Computed values

Compound; Case; Functional; Remark; Result
the reaction Ni(acac)* → Ni* + acac* on Al/Ni-terminated NiAl(110) precovered with 12.8 Al per nm²; 0.94 nm² cell, acac: acetylacetonate; r2SCAN+rVV10//rev-vdW-DF2; "this method puts whole depositions too far uphill; an adsorbed state may be short-lived; the surface itself rearranges"; ΔE_rxn (species adsorbed separately) -0.95 eV
SiH₂OC(CH₃)(CHC(CH₃)(O))_ad → acac_ad + SiH₂_ad on RhSi(011) (MnP prototype, Si termination, b < a < c); acac: acetylacetonate; optB88-vdW//rev-vdW-DF2; not checked against measurements; ΔE_rxn (species adsorbed separately) 0.82 eV
the reaction CH3CHNHCH3* → CH3CNHCH3* + H* on Ir(111); -; rev-vdW-DF2; not checked against measurements; ΔE_rxn (species adsorbed separately) -0.24 eV
the reaction Ti(NH)I4* + H* → Ti(NH)I3* + HI* on N/Ti-terminated TiN(100); -; RPBE//rev-vdW-DF2; this method puts whole depositions too far uphill; ΔE_rxn (species adsorbed separately) 0.20 eV
bare Ru(0001); "reaction [C2H3O2]* + Ru(chd)(CO)3 → [C2H3O2]Ru(chd)(CO)2* + CO (Ru(chd)(CO)3 = tricarbonyl(1,3-cyclohexadiene)ruthenium) at a full inhibitor layer of acetic acid (bound by AcOH → C2H3O2* + ½ H2; 7.6 per nm²), less one molecule per cell,, 1.57 nm² cell"; optB88-vdW//r2SCAN+rVV10; not checked against measurements; "final-state energy with products adsorbed, relative to reactants at infinite separation 1.16 eV; reaction energy including product desorption, relative to the separated reactants 1.36 eV"
amorphous Zr2Al2O7; reaction Al-O + HF → Al-F + H-O of one molecule with one Al-O bond, at one 1.78 Å bond picked as typical, with the attacked Al bonded to 5 O, and the leaving O to 2 Al and 1 Zr at angles of 95° and 136° to the bond; PBE0-D3(BJ) on r2SCAN+rVV10 geometries; "the same calculation in r2SCAN+rVV10 missed its lab check on reaction energies; a learned potential made the glass; other bonds change too; the search is unsure in glasses with a metal; the molecule falls apart with no barrier; the attacked bond doesn't fully break; includes a lasting rearrangement of the glass"; reaction energy ΔE referenced to the isolated molecule and the bare glass, negative if favorable -0.33 eV
BH₂N(CH₃)₂(ads) → BHN(CH₃)₂(ads) + H(ads) on the Mo(110) surface; -; rev-vdW-DF2; not checked against measurements; ΔE_rxn (species adsorbed separately) 0.02 eV
hydroxylated monoclinic ZrO2(-111), with 4.5 bridging OH per nm²; "reaction [C5H7O2]* + MoO2Cl2 → Cl* + [C5H7O2]MoO2Cl* at a full inhibitor layer of acetylacetone (enol) (bound by Hacac + OH* → C5H7O2* + H2O; 3.0 per nm²), 1.33 nm² cell"; rev-vdW-DF2//r2SCAN+rVV10; not checked against measurements; final-state energy with products adsorbed, relative to reactants at infinite separation -0.19 eV
reaction CH3NH2* → CH2NH2* + H* on Si-terminated ZrSi2(021) (axes c < a < b); -; optB88-vdW//rev-vdW-DF2; not checked against measurements; ΔE_rxn (species adsorbed separately) -0.62 eV
bare Co(0001); "reaction [C6H5N]H* + MoO2Cl2 → [C6H5N]MoO2Cl* + HCl at a full inhibitor layer of aniline (bound by aniline → C6H6N* + ½ H2; 2.0 per nm²), 1.47 nm² cell"; optB88-vdW//r2SCAN+rVV10; "not checked against measurements; the separated products may be too high"; reaction energy including product desorption, relative to the separated reactants -1.19 eV
porous carbon-doped oxide (SiCOH) with a methyl-to-silicon ratio of 2:3 (Si₂₇C₁₈O₄₅H₅₄ supercell); reaction Si-CH3 + H2O → Si-OH + CH4 of one molecule with one Si-CH3 bond, at one 1.84 Å bond picked for a low transition state, with the attacked Si bonded to 3 O and 1 C, and the leaving C to 3 H and 1 Si at angles of 110°, 111° and 111° to the bond; PBE0-D3(BJ) on r2SCAN+rVV10 geometries; "the same calculation in r2SCAN+rVV10 missed its lab check on reaction energies; the glass is a bond-switching model; includes a lasting rearrangement of the glass"; E(reacted glass) + E(gas-phase by-product) − E(pristine glass) − E(gas-phase reactant) -1.04 eV
surface-fluorinated β-Ga₂O₃(010), 11.6 F nm⁻²; "ligand transfer F* + TiCl4 → Cl* + TiFCl3, which hands Cl to a top Ga atom (originally bonded to 3 F and 2 O; already with 1 Cl in place of as many F), 1.37 nm² cell"; r2SCAN+rVV10; "not checked against measurements; the ligand ends on another atom; the surface is metastable, as it has a lower form"; "reaction energy at infinite separation of both reactants and products -0.54 eV; energy of the desorbed gaseous product relative to its adsorbed state 0.89 eV"
TaF₅* + AlI₂* → TaF₄* + AlFI₂* on Al₃Ta(110) (Al termination); -; RPBE//rev-vdW-DF2; this method puts whole depositions too far uphill; ΔE_rxn (species adsorbed separately) -0.83 eV
hydrogenated amorphous silicon (a-Si:H) containing 10% hydrogen (H₁₂Si₁₀₈ supercell); reaction Si-Si + H2O → Si-OH + H-Si of one molecule with one Si-Si bond, at one 2.43 Å bond picked for a low transition state and for a low product, with the attacked Si bonded to 4 Si, and the leaving Si to 4 Si at angles of 62°, 91° and 119° to the bond; r2SCAN+rVV10; "this method missed its lab check on reaction energies; a learned potential made the glass; some cells of the glass have a lower form"; reaction energy ΔE referenced to the isolated molecule and the bare glass, negative if favorable -1.88 eV
reaction dmbd* → CH3C(CH2)C(CH2)CH2* + H* on Al-terminated RuAl(100); dmbd: 2,3-dimethylbutadiene; optB88-vdW//rev-vdW-DF2; not checked against measurements; ΔE_rxn (species adsorbed separately) 0.23 eV
reaction star-C4* → CCC* + C* on Al-terminated θ-CuAl2(001); star-C4: three bare carbon atoms around a fourth; optB88-vdW//rev-vdW-DF2; "not checked against measurements; the surface itself rearranges"; ΔE_rxn (species adsorbed separately) -1.08 eV
dissociation of Ta(NH₃)F₅* into Ta(NH₂)F₅* and H* on N-terminated ε-TaN(101̄1); -; r2SCAN+rVV10//rev-vdW-DF2; "this method puts whole depositions too far uphill; a bond is so stretched that an adsorbate may be little more than its pieces"; ΔE_rxn (species adsorbed separately) -0.67 eV
SiCl₃CH₃* → SiCl₂CH₃* + Cl* on the Si-terminated TaSi₂(101̄2) surface; -; rev-vdW-DF2; not checked against measurements; ΔE_rxn (species adsorbed separately) -0.80 eV
SiHF_ads → SiH_ads + F_ads on silicon-terminated tetragonal WSi₂(112); -; r2SCAN+rVV10//rev-vdW-DF2; "not checked against measurements; the surface itself rearranges"; ΔE_rxn (species adsorbed separately) -0.42 eV
otherwise bare GaN(101̄0); "reaction Ga(CH3)2* + H* → GaCH3* + CH4(g) (elimination from an adsorbed fragment; the group's CH3 leaves with the other site's H) at two bonded surface atoms (Ga-H and N-Ga(CH3)2), 1.32 nm² cell"; rev-vdW-DF2//r2SCAN+rVV10; not checked against measurements; "reaction energy to the separated products 0.67 eV; reaction energy to the adsorbed products, before desorption 0.46 eV; energy needed to release the adsorbed product into the gas phase 0.20 eV"
carbon-depositing step CCCC* → CCC* + C* on silicon-terminated CoSi₂(111); -; rev-vdW-DF2; "not checked against measurements; the surface itself rearranges"; ΔE_rxn (species adsorbed separately) 1.35 eV
*Al(N(CH₃)₂)2(Me-amd) → *Al(N(CH₃)₂)2 + *Me-amd over IrAl(110) (Al/Ir-terminated); Me-amd: N,N'-dimethylacetamidinate; RPBE//rev-vdW-DF2; this method puts whole depositions too far uphill; ΔE_rxn (species adsorbed separately) -0.51 eV
CH₂CHCH* → CHCHCH* + H* on Al/Co-terminated CoAl(110); -; RPBE//rev-vdW-DF2; not checked against measurements; ΔE_rxn (species adsorbed separately) 0.07 eV
the reaction Al(CH3CH(CH2)CH3)2* + TiCl4* → Al(CH3CH(CH2)CH3)2Cl* + TiCl3* on Al-terminated Al3Ti(110); -; optB88-vdW//rev-vdW-DF2; this method puts whole depositions too far uphill; ΔE_rxn (species adsorbed separately) 0.33 eV
decomposition of adsorbed Al(CH₃)₃ to adsorbed Al(CH₃)₂ and adsorbed CH₃ on the Rh(111) surface; -; optB88-vdW//rev-vdW-DF2; this method puts whole depositions too far uphill; ΔE_rxn (species adsorbed separately) -0.15 eV
β-Si3N4(0001) with 6.0 OH and 6.0 NH per nm²; "reaction O-H* + Hf(NMe2)4 → O-Hf(NMe2)3* + HNMe2 (Hf(NMe2)4 = tetrakis(dimethylamido)hafnium) at a full inhibitor layer of (dimethylamino)trimethylsilane (bound by SiMe3(NMe2) + H* → SiC3H9* + C2H7N; 2.0 per nm²), less one molecule per cell,, 1.50 nm² cell"; HSE06-D3(BJ)//r2SCAN+rVV10; "not checked against measurements; the slab has a lower form"; "final-state energy with products adsorbed, relative to reactants at infinite separation -2.42 eV; reaction energy including product desorption, relative to the separated reactants -2.06 eV"
amorphous WO₃ with 4.1 OH/nm² (model of the native oxide on W); reaction O-H* + MoO2Br2 → O-MoO2Br* + HBr, 1.46 nm² cell; rev-vdW-DF2//r2SCAN+rVV10; "not checked against measurements; one patch of a glass that a learned potential made"; "final-state energy with products adsorbed, relative to reactants at infinite separation -0.21 eV; reaction energy including product desorption, relative to the separated reactants 0.00 eV; energy cost of desorbing the volatile by-product 0.21 eV"
reaction HCl* → Cl* + H* on Si-terminated C54-TiSi2(111) precovered with 8.8 Si per nm²; 1.36 nm² cell; r2SCAN+rVV10//rev-vdW-DF2; not checked against measurements; ΔE_rxn (species adsorbed separately) -1.14 eV
CH₃CH₂CH₂* → CH₃CHCH₂* + H* on Al/Rh-terminated RhAl(110); -; rev-vdW-DF2; not checked against measurements; ΔE_rxn (species adsorbed separately) -0.43 eV
reaction TiH(CH₃)Cl₂* + H* → Ti(CH₃)Cl₂* + H₂* on Al-terminated γ-TiAl(110); -; optB88-vdW//rev-vdW-DF2; this method puts whole depositions too far uphill; ΔE_rxn (species adsorbed separately) 1.08 eV
otherwise clean Si0.5Ge0.5(001)-2×1, strained to the lattice of Si (−2.0%); reaction H* + H* → H2(g) (recombinative desorption) at the two atoms of one dimer (Si-H and Ge-H), 2.36 nm² cell; rev-vdW-DF2//r2SCAN+rVV10; "not checked against measurements; one random arrangement of the alloy; other bonds change too; the reference surface relaxed to a lower form; the surface rearranged as it relaxed"; "reaction energy to the separated products 1.31 eV; reaction energy to the adsorbed products, before desorption 1.24 eV; energy needed to release the adsorbed product into the gas phase 0.06 eV"
otherwise clean Si(001)-2×1 under −1.5% in-plane strain; "reaction SiH2Cl* → SiHCl* + H* (decomposition of an adsorbed fragment; the group's H moves to a surface Si atom that is three or more bonds from its site, and its Si atom bonds to a surface Si atom that is two bonds from its site) at the two atoms of one dimer (Si-SiH2Cl and Si-Cl), 2.29 nm² cell"; r2SCAN+rVV10; not checked against measurements; E_rxn -0.90 eV